## SnSi3C2Ge2 (Pm)
PET-MAD-S 1.6 (machine-learned potential) results
volume: 16 Å³ per atom